[rev-vdW-DF2//r²SCAN+rVV10] hydroxylated monoclinic-phase HfO2 (-111), OH site density 2.3 per nm² terminal plus 2.3 per nm² bridging, reaction O-H* + InMe3 → O-InMe2* + CH4 (first ligand exchange), 1.31 nm² surface cell (remark: not checked against measurements): adsorption energy before reaction, E(adsorbed) − E(separated) = -0.98 eV, overall reaction energy, from separated reactants to separated products = -1.57 eV, best-site reaction energy including product desorption, from separated reactants to separated products (best of the sites found) = -1.98 eV, energy of reaction from isolated reactants to adsorbed products, before any product desorbs = -1.76 eV, E_des (product) = 0.20 eV
[rev-vdW-DF2//r²SCAN+rVV10] hydroxylated wurtzite ZnO(0001), with 5.6 bridging OH per nm², reaction O-H* + AlMe2(OiPr) → O-AlMe(OiPr)* + CH4 (first ligand exchange), 1.08 nm² cell (remark: not checked against measurements; the polar slab has an unscreened field): adsorption energy before reaction, E(adsorbed) − E(separated) = -2.66 eV, overall reaction energy, from separated reactants to separated products = -3.21 eV, best-site reaction energy including product desorption, from separated reactants to separated products (best of the sites found) = -3.61 eV, energy of reaction from isolated reactants to adsorbed products, before any product desorbs = -3.42 eV, E_des (product) = 0.21 eV
[r²SCAN+rVV10] 3/4-ML F-covered GaN(0001) (ML = one F per top Ga), ligand transfer F* + SiHCl(CH3)2 → Cl* + SiHF(CH3)2, which hands Cl to a top Ga atom (originally bonded to 3 N and 3 F), 1.40 nm² surface cell (remark: not checked against measurements; the polar slab has an unscreened field): E_ads of the reactant prior to reaction (more negative = stronger binding) = -1.48 eV, energy of reaction from the isolated reactants to the adsorbed products, without desorption = -1.94 eV, energy change of reaction at infinite separation of reactants and products, using the lowest-energy form of the surface found = -0.84 eV
[ωB97M-V//r²SCAN+rVV10 with a CCSD(T) cluster correction] β-Si3N4(0001) (θ_F = 6.0 nm⁻², θ_NH = 6.0 nm⁻²), ligand transfer F* + SiCl3(CH3) → Cl* + SiFCl2(CH3), which hands Cl to a top Si atom (originally bonded to 3 N and 1 F), 1.50 nm² surface cell (remark: not checked against measurements): E_ads of the reactant prior to reaction (more negative = stronger binding) = -0.44 eV, net reaction energy including product desorption, relative to the separated reactants = 0.11 eV, energy of reaction from the isolated reactants to the adsorbed products, without desorption = -0.37 eV, reaction energy of the product desorption step = 0.49 eV
[rev-vdW-DF2//r²SCAN+rVV10] OH-terminated α-cristobalite SiO2(101) with 4.9 OH nm⁻² as single silanols, reaction Mg-O-H* + AlMe3 → Mg-O-AlMe2* + CH4 (next cycle's ligand exchange; following O-H* + MgCp2 → O-Mg(C5H5)* + CpH and then O-Mg(C5H5)* + H2O → O-Mg(OH)* + CpH; the grafted Mg is bonded to two O and one OH of the surface), 1.63 nm² supercell (remark: not checked against measurements; includes a rearrangement of the surface; other bonds change too; the reference surface relaxed to a lower form; the starting fragment isn't quite the equation's; the surface rearranged as it relaxed): E(pre-reaction complex) − E(surface) − E(gas-phase reactant) = -1.30 eV
[ωB97M-V//r²SCAN+rVV10] fluorinated α-Al2O3(0001), with 10.2 F per nm², ligand transfer F* + Ga(CH3)3 → CH3* + GaF(CH3)2, which hands CH3 to a top Al atom (originally bonded to 2 O and 2 F), 1.37 nm² cell (remark: not checked against measurements; a ligand has nearly transferred in the adsorbed state; the starting site has a lower form): E_ads of the reactant prior to reaction (more negative = stronger binding) = -1.00 eV
[r²SCAN+rVV10] clean Ge(111)-2×2 with adatoms, reaction SnCl4(g) → SnCl3* + Cl* (dissociative adsorption; SnCl3 goes to the Ge rest atom and Cl to the Ge adatom) at an adatom and the nearest rest atom (bare Ge and bare Ge), 1.66 nm² cell (remark: not checked against measurements): adsorption energy before reaction, E(adsorbed) − E(separated) = -1.22 eV, ΔE_rxn from the separated reactants to the product = -2.04 eV
[RPBE//r²SCAN+rVV10] O(2×1)/W(110) (θ = 0.50 ML, threefold hollow), reaction Ti(NMe2)4 → Ti(NMe2)3* + NMe2* (dissociative adsorption), 1.13 nm² surface cell (remark: not checked against measurements): adsorption energy before reaction, E(adsorbed) − E(separated) = 1.82 eV, ΔE_rxn from the separated reactants to the product = 0.85 eV, reaction energy ΔE, separated reactants → product, at the most favorable site found = 0.57 eV
[r²SCAN+rVV10] MgCl2(10-14), ligand transfer Cl* + BBr3 → Br* + BClBr2, which hands Br to a top Mg atom (originally bonded to 5 Cl), 1.56 nm² cell (remark: not checked against measurements): E_ads of the reactant prior to reaction (more negative = stronger binding) = -0.67 eV, net reaction energy including product desorption, relative to the separated reactants = -0.12 eV, energy of reaction from the isolated reactants to the adsorbed products, without desorption = -0.53 eV, reaction energy of the product desorption step = 0.40 eV
[HSE06-D3(BJ)//r²SCAN+rVV10] GaF3(01-12) with one added GaF3 unit, ligand transfer F* + Hacac → acac* + HF, which hands acac to the added Ga atom (originally bonded to 6 F), 2.01 nm² surface cell (remark: not checked against measurements): E_ads of the reactant prior to reaction (more negative = stronger binding) = -1.98 eV, energy of reaction from the isolated reactants to the adsorbed products, without desorption = -0.87 eV, energy change of reaction at infinite separation of reactants and products, using the lowest-energy form of the surface found = -0.75 eV
[ωB97M-V//r²SCAN+rVV10] diamond(100)-(2×1):H, one H on each dimer atom, etch step (*C)CH3 + H(g) → *C• + CH4(g) (H• breaking the last C-C back bond; once the site has reacted with 2 H2), 1.01 nm² surface cell (remark: not checked against measurements): E_ads of the reactant prior to reaction (more negative = stronger binding) = 0.04 eV, net reaction energy including product desorption, relative to the separated reactants = -3.65 eV, energy of reaction from the isolated reactants to the adsorbed products, without desorption = -3.84 eV, reaction energy of the product desorption step = 0.19 eV
[RPBE//r²SCAN+rVV10] adsorbate-free InAs(001)-β2(2×4), reaction H2(g) → H* + H* (dissociative adsorption) at the two atoms of one dimer (bare As and bare As), dimer in the top layer, surface cell of 2.96 nm² (remark: not checked against measurements): adsorption energy before reaction, E(adsorbed) − E(separated) = 0.06 eV, ΔE_rxn from the separated reactants to the product = 0.89 eV
[HSE06-D3(BJ)//r²SCAN+rVV10] H-terminated Si(110) (one H per surface Si atom), etch step (*Si)(*SiH)2Si(OCH3) + H2O(g) → (*Si)(*SiH)Si(OCH3)(OH) + *SiH2 (H2O breaking the Si-Si chain bond), 1.25 nm² surface cell (remark: not checked against measurements): E_ads = E(surface + reactant) − E(surface) − E(reactant) = -0.19 eV, reaction energy ΔEr (product relative to isolated reactants) = 0.40 eV, ΔE_rxn (separated reactants → product, best site found) = 0.32 eV
[rev-vdW-DF2//r²SCAN+rVV10] Ge(001)-(2×1):H surface, apart from the reacting sites, reaction Ga(CH3)3(g) → Ga(CH3)2* + CH3* (dissociative adsorption; Ga(CH3)2 goes to the Ge atom and CH3 to the Sn atom) at neighbouring atoms of two dimers in one row (bare Ge and bare Sn), 2.56 nm² surface cell (remark: not checked against measurements): adsorption energy before reaction, E(adsorbed) − E(separated) = -0.54 eV, ΔE_rxn from the separated reactants to the product = -1.52 eV
[RPBE//r²SCAN+rVV10] hydroxylated monoclinic ZrO2(001), with 7.5 bridging OH per nm², reaction O-Ta(NMe2)4* + H2O → O-Ta(NMe2)3(OH)* + HNMe2 (co-reactant's ligand exchange; following O-H* + Ta(NMe2)5 → O-Ta(NMe2)4* + HNMe2; the grafted Ta is bonded to two O of the surface), 1.07 nm² cell (remark: not checked against measurements): E(pre-reaction complex) − E(surface) − E(gas-phase reactant) = 0.00 eV, energy of the separated products relative to the separated reactants = -1.85 eV, final-state energy with the by-product desorbed, referenced to the isolated reactants (best site found) = -2.28 eV
[rev-vdW-DF2//r²SCAN+rVV10] MgF2(110) facet, ligand transfer F* + Ga(CH3)3 → CH3* + GaF(CH3)2, which hands CH3 to a top Mg atom (originally bonded to 5 F), 1.58 nm² surface cell (remark: not checked against measurements): E_ads of the reactant prior to reaction (more negative = stronger binding) = -0.76 eV
[HSE06-D3(BJ)//r²SCAN+rVV10] OH/H-terminated Si0.5Ge0.5(100), OH on the dimer Si and H on the dimer Ge, alternating sides along the row, reaction O-H* + TiCl4 → O-TiCl3* + HCl (first ligand exchange), 1.22 nm² surface cell (remark: not checked against measurements; one random arrangement of the alloy): adsorption energy before reaction, E(adsorbed) − E(separated) = -0.99 eV, overall reaction energy, from separated reactants to separated products = -0.61 eV, best-site reaction energy including product desorption, from separated reactants to separated products (best of the sites found) = -0.67 eV, energy of reaction from isolated reactants to adsorbed products, before any product desorbs = -0.83 eV, E_des (product) = 0.21 eV
[ωB97M-V//r²SCAN+rVV10] amorphous HfF4, ligand transfer F* + SiHCl(CH3)2 → H* + SiFCl(CH3)2, which hands H to a top Hf atom (originally bonded to 6 F), 1.39 nm² cell (remark: not checked against measurements; one site of one small amorphous model): E_ads of the reactant prior to reaction (more negative = stronger binding) = -0.88 eV, net reaction energy including product desorption, relative to the separated reactants = 0.79 eV, energy of reaction from the isolated reactants to the adsorbed products, without desorption = 0.03 eV, reaction energy of the product desorption step = 0.76 eV
[ωB97M-V//r²SCAN+rVV10] hydroxyl-covered β-Ga2O3(010) surface bearing 5.8 terminal and 5.8 bridging OH groups nm⁻², reaction OH* + N2H4 → NHNH2* + H2O (surface group's replacement), 1.37 nm² surface cell (remark: not checked against measurements): adsorption energy before reaction, E(adsorbed) − E(separated) = -1.48 eV, overall reaction energy, from separated reactants to separated products = 0.64 eV, best-site reaction energy including product desorption, from separated reactants to separated products (best of the sites found) = 0.11 eV, energy of reaction from isolated reactants to adsorbed products, before any product desorbs = -0.30 eV, E_des (product) = 0.95 eV
[HSE06-D3(BJ)//r²SCAN+rVV10] bare bixbyite-type Sc2O3(111), ligand transfer O* + CCl4 → O-CCl3* + Cl*, which hands Cl to a top Sc atom (originally bonded to 5 O), 1.67 nm² surface cell (remark: not checked against measurements): E_ads of the reactant prior to reaction (more negative = stronger binding) = -1.00 eV
[rev-vdW-DF2//r²SCAN+rVV10] fivefold-coordinated site on ScF3(100), ligand transfer F* + In(CH3)3 → CH3* + InF(CH3)2, which hands CH3 to a top Sc atom (originally bonded to 5 F), 1.62 nm² surface cell (remark: not checked against measurements): E_ads of the reactant prior to reaction (more negative = stronger binding) = -1.21 eV, energy change of reaction at infinite separation of reactants and products, using the lowest-energy form of the surface found = 1.61 eV
[ωB97M-V//r²SCAN+rVV10] clean rutile TiO2(110), reaction H2 → H* + H* (dissociative adsorption), 1.15 nm² surface cell (remark: not checked against measurements; sensitive to the slab's thickness): adsorption energy before reaction, E(adsorbed) − E(separated) = -0.20 eV
[HSE06-D3(BJ)//r²SCAN+rVV10] hydroxylated cubic bixbyite In2O3(111) with 3.4 bridging OH groups per nm², reaction O-H* + Si2Cl6 → O-Si(SiCl3)Cl2* + HCl (first ligand exchange; SiCl3 = trichlorosilyl), 1.78 nm² surface cell (remark: not checked against measurements; a more strongly bound state lies off this path): adsorption energy before reaction, E(adsorbed) − E(separated) = -1.86 eV
[rev-vdW-DF2//r²SCAN+rVV10] clean bixbyite-type Y2O3(111), etch step PF3(g) → F (on 3 Y) + PF2 (on 1 O and 1 Y) (PF3 breaking its P-F bond), 1.94 nm² surface cell (remark: not checked against measurements; the adsorbed state is a chemically bound adduct; the path starts from an adduct): E_ads = E(surface + reactant) − E(surface) − E(reactant) = -1.08 eV